Simulation summary

| Compound | Symmetry | Theory | Volume per atom [Å3/atom] |
|---|---|---|---|
| AuInSn4 | I-4m2 | SevenNet-l3i5 (machine-learned potential) | 27 |